Computed values

[DFT (LDA)] HfSeTe in P3m1, #156: average DOS within approximately ±0.4 eV of the Fermi level = 0.235 states/eV per atom
[DFT-r2SCAN] Nb5C2N3 in P-6m2, #187, V_Nb^{×} defect (next to 6 C), 40-atom simulation cell: average DOS within approximately ±0.4 eV of the Fermi level = 0.336 states/eV per atom